Calculated properties

polar dissociation of an isolated TaCl₅(NH₃) molecule to TaCl₅⁻ and NH₃⁺ by electron impact by ωB97M-V//ωB97X-D3(BJ) (remark: not checked against measurements) → 0 K thermochemical threshold energy 8.60 eV
gas-phase dissociative electron attachment e⁻ + Ir(allyl)(CO)2 → Ir(allyl)(CO)⁻ + CO by ωB97M-V//ωB97X-D3(BJ) (remark: not checked against measurements) → 0 K thermochemical threshold energy 1.29 eV
gas-phase dissociative electron attachment e⁻ + HfCp2(OH)2 → HfCp(OH)2 + Cp⁻ by ωB97M-V//ωB97X-D3(BJ) (remark: not checked against measurements) → 0 K thermochemical threshold energy 1.95 eV
TaH₂⁺ formation from gas-phase TaH₂F (e⁻ + TaH₂F → TaH₂⁺ + F + 2e⁻) by PBE0-D3(BJ)//ωB97X-D3(BJ) (remark: not checked against measurements) → 0 K thermochemical threshold energy 14.19 eV
the gas-phase dissociative ionization e⁻ + TiCp(NMe2) → TiCp + NMe2⁺ + 2 e⁻ by B2GP-PLYP-D3(BJ)//ωB97X-D3(BJ) (remark: not checked against measurements; a ground state's spin is unsure; the ion is taken intact, though it has a lower isomer) → 0 K thermochemical threshold energy 12.51 eV
the gas-phase dissociative ionization e⁻ + nBuSH → CH3CH2CH2CH2S + H⁺ + 2 e⁻, parent molecule: 1-butanethiol by PBE0-D3(BJ)//ωB97X-D3(BJ) (remark: not checked against measurements) → 0 K thermochemical threshold energy 17.18 eV
dissociative electron attachment to gas-phase Au(OH) giving OH⁻ and Au by r²SCAN-D4//ωB97X-D3(BJ) (remark: not checked against measurements) → 0 K thermochemical threshold energy 0.87 eV
the gas-phase dissociative ionization e⁻ + Mo(MeCp)(CO)2 → Mo(MeCp)(CO) + CO⁺ + 2 e⁻ by B2GP-PLYP-D3(BJ)//ωB97X-D3(BJ) (remark: not checked against measurements; a ground state's spin is unsure; spin-contaminated) → 0 K thermochemical threshold energy 16.24 eV
gas-phase dissociative ionization e⁻ + Mo(Me-amd) → Mo + Me-amd⁺ (rearranged) + 2 e⁻, Me-amd: N,N'-dimethylacetamidinato by CCSD(T)//ωB97X-D3(BJ) (remark: not checked against measurements) → 0 K thermochemical threshold energy 10.99 eV
dissociative electron attachment to gas-phase SiH₂FBr yielding SiH₂Br⁻ + F by CCSD(T)//ωB97X-D3(BJ) (remark: not checked against measurements) → 0 K thermochemical threshold energy 4.54 eV
dissociative electron attachment to gas-phase Pb(OH) giving OH⁻ and Pb by PBE0-D3(BJ)//ωB97X-D3(BJ) (remark: not checked against measurements; an atom's spin-orbit lowering may be too small) → 0 K thermochemical threshold energy 1.19 eV
dissociative electron attachment to gas-phase CHBrI₂ yielding CHBrI⁻ + I by PBE0-D3(BJ)//ωB97X-D3(BJ) (remark: not checked against measurements) → 0 K thermochemical threshold energy 0.20 eV
dissociative electron attachment to gas-phase N₂O yielding NO⁻ + N, parent molecule: nitrous oxide by PBE0-D3(BJ)//ωB97X-D3(BJ) (remark: not checked against measurements) → 0 K thermochemical threshold energy 4.92 eV
gas-phase dissociative ionization e⁻ + SnMe2(OMe)2 → SnMe2(OMe) + OCH3⁺ (rearranged) + 2 e⁻ by PBE0-D3(BJ)//ωB97X-D3(BJ) (remark: not checked against measurements) → 0 K thermochemical threshold energy 10.61 eV
the gas-phase dissociative electron attachment e⁻ + Ru(CO)4(NMe3) → Ru(CO)3(NMe3)⁻ + CO by B2GP-PLYP-D3(BJ)//ωB97X-D3(BJ) (remark: not checked against measurements) → 0 K thermochemical threshold energy 0.38 eV
the gas-phase ion-pair formation e⁻ + SiH2Et2 → SiHEt2⁺ + H⁻ + e⁻ by CCSD(T)//ωB97X-D3(BJ) (remark: not checked against measurements) → 0 K thermochemical threshold energy 9.79 eV
the gas-phase dissociative ionization e⁻ + MoO2Cl2(SMe2) → MoOCl2(SMe2) + O⁺ + 2 e⁻ by ωB97M-V//ωB97X-D3(BJ) (remark: not checked against measurements; a ground state's spin is unsure) → 0 K thermochemical threshold energy 18.96 eV
gas-phase ion-pair formation e⁻ + Ge(dmamp)2 → Ge(dmamp)⁺ + dmamp⁻ + e⁻, dmamp: 1-dimethylamino-2-methyl-2-propoxo by B2GP-PLYP-D3(BJ)//ωB97X-D3(BJ) (remark: not checked against measurements) → 0 K thermochemical threshold energy 7.35 eV
the gas-phase dissociative electron attachment e⁻ + GeCl3I → GeCl2I + Cl⁻ by PBE0-D3(BJ)//ωB97X-D3(BJ) (remark: not checked against measurements) → 0 K thermochemical threshold energy 0.08 eV
gas-phase dissociative attachment (e + Zr(GeH₃)Cl₃ → GeH₃ + ZrCl₃⁻) by PBE0-D3(BJ)//ωB97X-D3(BJ) (remark: not checked against measurements; a ground state's spin is unsure) → 0 K thermochemical threshold energy 1.03 eV
dissociative electron attachment to gas-phase RuH₂(PF₃)₂ yielding H⁻ and RuH(PF₃)₂ by r²SCAN-D4//ωB97X-D3(BJ) (remark: not checked against measurements) → 0 K thermochemical threshold energy 2.19 eV
polar dissociation of an isolated CF₃CH=CF₂ molecule to CF₂CHCF₂⁺ and F⁻ by electron impact, parent molecule: 1,1,3,3,3-pentafluoropropene by B2GP-PLYP-D3(BJ)//ωB97X-D3(BJ) (remark: not checked against measurements) → 0 K thermochemical threshold energy 8.98 eV
gas-phase ion-pair formation e⁻ + SiH2Me → SiH2⁻ + CH3⁺ + e⁻ by B2GP-PLYP-D3(BJ)//ωB97X-D3(BJ) (remark: not checked against measurements) → 0 K thermochemical threshold energy 11.52 eV
gas-phase dissociative ionization e⁻ + CoCp(CO)(N2) → CoCp(CO) + N2⁺ + 2 e⁻ by r²SCAN-D4//ωB97X-D3(BJ) (remark: not checked against measurements; a ground state's spin is unsure) → 0 K thermochemical threshold energy 16.32 eV
the gas-phase ion-pair formation e⁻ + Zn(SiH3)2 → Zn(SiH3)⁺ + SiH3⁻ + e⁻ by B2GP-PLYP-D3(BJ)//ωB97X-D3(BJ) (remark: not checked against measurements) → 0 K thermochemical threshold energy 8.32 eV
dissociative electron attachment to gas-phase SnBrI₂ yielding Br⁻ and SnI₂ by r²SCAN-D4//ωB97X-D3(BJ) (remark: not checked against measurements) → 0 K thermochemical threshold energy -1.54 eV
gas-phase dissociative ionization e⁻ + In(EtCp)Me → In(EtCp) + CH3⁺ + 2 e⁻ by r²SCAN-D4//ωB97X-D3(BJ) (remark: not checked against measurements) → 0 K thermochemical threshold energy 10.38 eV
gas-phase dissociative electron attachment e⁻ + TiMeF2 → TiF2⁻ + CH3 by B2GP-PLYP-D3(BJ)//ωB97X-D3(BJ) (remark: not checked against measurements) → 0 K thermochemical threshold energy 1.72 eV
gas-phase dissociative electron attachment e⁻ + MoCp2Br2 → MoCpBr2 + Cp⁻ by r²SCAN-D4//ωB97X-D3(BJ) (remark: not checked against measurements) → 0 K thermochemical threshold energy 0.70 eV
gas-phase dissociative ionization e⁻ + Mg(OMe)2 → Mg(OMe)⁺ + OCH3 + 2 e⁻ by PBE0-D3(BJ)//ωB97X-D3(BJ) (remark: not checked against measurements) → 0 K thermochemical threshold energy 11.24 eV
the gas-phase dissociative ionization e⁻ + SiH3(vinyl) → SiH3⁺ + C2H3 + 2 e⁻ by r²SCAN-D4//ωB97X-D3(BJ) (remark: not checked against measurements) → 0 K thermochemical threshold energy 12.09 eV
gas-phase dissociative electron attachment e⁻ + WOCl4(NCMe) → WOCl4⁻ + MeCN, NCMe: acetonitrile by ωB97M-V//ωB97X-D3(BJ) (remark: not checked against measurements) → 0 K thermochemical threshold energy -3.15 eV